Calculated properties

## CH3NH adsorbed on the Co (0001) facet
r2SCAN+rVV10//rev-vdW-DF2 results
remark: the same calculation in rev-vdW-DF2 missed its lab check
formation energy (against CH4(g), NH3(g) and H2(g)): 0.48 eV

## gas-phase protolysis Rh(cod)Cp + HCl → Rh(cod)Cl + CpH, cod: 1,5-cyclooctadiene
transition-state theory with Eckart tunneling on ωB97M-V//ωB97X-D3(BJ) results
remark: this method missed its lab check on rates
log10 of the reaction probability per collision (100 °C, high-pressure limit): -16.4
log10 of the reaction probability per collision (200 °C, high-pressure limit): -13.9
log10 of the reaction probability per collision (300 °C, high-pressure limit): -12.3
log10 of the reaction probability per collision (400 °C, high-pressure limit): -11.1

## O(2×2)/Ru(0001) surface with hcp-site O at 1/4 ML coverage, C atom (in C2H5Zn; bonded to 3 H and C) of the adsorbed product of the step ZnEt2 → ZnEt* + Et*, coverage 0.99 per nm²
r2SCAN ΔSCF on r2SCAN+rVV10 geometries results
remark: not checked against measurements; the product may have lower forms
initial-state part of the C 1s shift (relative to C bonded to 3 H and C in gaseous ZnEt2, after adding the adsorbate-free surface's work function): 0.69 eV

## SiHCl3 adsorbed on β-Si3N4(0001) with 6.0 F and 6.0 NH per nm², coverage 0.67 per nm², intact
r2SCAN+rVV10 results
deformation energy of the surface: 0.01 eV
deformation energy of the adsorbate: 0.00 eV
interaction energy of the deformed adsorbate and surface: -0.46 eV
nonlocal dispersion term of the adsorption energy: -0.31 eV
zero-point energy change on adsorption: 0.03 eV
highest harmonic wavenumber of the adsorbate: 2384 cm-1

## the aqueous cleavage of the Si-Br bond of SiH2(SiH3)-Br (a cluster model of silicon after a halogen's etch) by water (helped by HF), 3 further explicit waters, etchant at 1 mol/L, associative path
r2SCAN-D4/SMD//B3LYP-D4 results
remark: this method missed its lab check
Gibbs energy of the reactant complex relative to the separated reactants (25 °C): 28.4 kJ/mol
Gibbs energy of the intermediate relative to the separated reactants (adduct, 25 °C): 13.5 kJ/mol
Gibbs energy of the second transition state relative to the separated reactants (Si-Br breaks and 2 H transfers, 25 °C): 12.1 kJ/mol
Gibbs energy of the product complex relative to the separated reactants (25 °C): -9.4 kJ/mol

## Gd-substituted Ga0.75Sc0.25N in the rocksalt structure (Gd cation-site fraction 12.5%), stress-free, one quasi-random Ga30Sc12Gd6N48 cell
r2SCAN+rVV10 results
remark: this method missed its lab check
energy relative to the wurtzite phase: 369.8 meV per formula unit

## H transfer from adsorbed Hacac to the Rh(211) surface to form adsorbed acetylacetonate, Hacac: acetylacetone (enol), acac: acetylacetonate
rev-vdW-DF2 results
O-H distance in the transition state (breaking bond): 1.37 Å
magnitude of the transition state's imaginary frequency (rigid slab): 1224 cm-1
net Bader charge on the adsorbate in the transition state: -0.41 e
zero-point correction to the forward barrier: -0.20 eV

## lithium niobate (LiNbO3) (space group R3c, No. 161), LiNbO3-type structure, in compression along [0001], other stresses relaxed
r²SCAN results
remark: past the first instability in r2SCAN
transverse strain (along [2-1-10], at 27% compressive strain): 5.3 %
transverse strain (along [2-1-10], at 28% compressive strain): 5.2 %
transverse strain (along [2-1-10], at 28.5% compressive strain): 5.2 %
transverse strain (along [2-1-10], at 29% compressive strain): 5.2 %
transverse strain (along [2-1-10], at 29.5% compressive strain): 5.1 %
transverse strain (along [2-1-10], at 30% compressive strain): 5.1 %

## phosphosilicate glass (PSG) with P:Si = 1:8 (Si32P4O74 model), one H2 molecule, at one cell's lowest site, centred 3.02 Å from the nearest atom of the undisturbed glass, closest contact H to O 2.79 Å
r2SCAN on r2SCAN+rVV10 geometries results
remark: not checked against measurements; the glass is a bond-switching model
solution energy (from the free gas, negative if bound): -0.05 eV

## InGaZnO4 (space group P2/m), Li on Zn's site next to Zn on Ga's site, with its cations ordered, in its lowest form at each charge
HSE06 results
remark: the supercell may bias an open shell's anisotropy; its two charges lie on unlike sites or axes; not checked against measurements
transition level above the valence band top at a hydrostatic volume change of -1.5% (+1/0): 0.123 eV
transition level above the valence band top at a hydrostatic volume change of +1.5% (+1/0): 0.129 eV
transition level above the valence band top at -1% strain under uniaxial stress along [100] (+1/0): 0.199 eV
transition level above the valence band top at +1% strain under uniaxial stress along [100] (+1/0): 0.056 eV

## aqueous cleavage of the Ge-O bond of GeH3-OH by H2O2 (keeping its O-O bond), 3 further explicit waters, etchant at 1 mol/L, associative path
B3LYP-D4/C-PCM results
remark: this method missed its lab check
Gibbs energy rise at 25 °C (between the two points that set ωB97M-V's barrier): 85.2 kJ/mol

## F adsorbed on free-standing single-layer 2H-WSe2
r2SCAN+rVV10 results
remark: such values missed their lab check
transition level above valence band (+1/0): -0.04 eV
transition level below conduction band (+1/0): 1.74 eV
transition level relative to the vacuum level (+1/0): -5.38 eV
transition level above valence band (0/-1): 0.56 eV
transition level below conduction band (0/-1): 1.14 eV
transition level relative to the vacuum level (0/-1): -4.78 eV

## NH* → H* + N* on NH-precovered Mo(110) (7.1 NH/nm²), 1.12 nm² cell
harmonic transition-state theory on RPBE//rev-vdW-DF2 results
remark: the layer rearranges into a higher form than its reference, and a lower one may exist; the layer has a lower arrangement that the search missed; the search may have missed a lower arrangement of the layer
log10 of the forward rate constant in s⁻¹ (200 °C): 1.8
log10 of the forward rate constant in s⁻¹ (300 °C): 3.8
log10 of the forward rate constant in s⁻¹ (400 °C): 5.3

## amorphous SiO2 at 4.1 OH per nm² with surface O-MoO2Br* formed via O-H* + MoO2Br2 → O-MoO2Br* + HBr, reaction MoO2Br* + H2 → MoHO2* + HBr, 1.45 nm² cell
optB88-vdW//r2SCAN+rVV10 results
remark: not checked against measurements; one patch of a glass that a learned potential made; the reference surface relaxed to a lower form; the slab has a lower form
reaction energy (from the separated reactants to the adsorbed products): 1.12 eV
reaction energy (from the separated reactants to the separated products): 1.44 eV
desorption energy of the gaseous product: 0.32 eV

## gas-phase reaction IrCp(cod) + H2 → IrH(cod) + CpH, cod: 1,5-cyclooctadiene
ωB97M(2)//PBE0-D3(BJ) results
remark: not checked against measurements
reaction enthalpy at 298 K: 265.4 kJ/mol

## the gas-phase reaction Ti(SiH3)(NMe2)3 → Ti(SiH3)(NMe2)2 + NMe2
a collision-limit estimate on r2SCAN-D4//PBE0-D3(BJ) results
remark: not checked against measurements
log10 of an upper bound on the high-pressure rate constant in s⁻¹ (200 °C): -17.1
log10 of an upper bound on the high-pressure rate constant in s⁻¹ (300 °C): -10.5
log10 of an upper bound on the high-pressure rate constant in s⁻¹ (400 °C): -5.9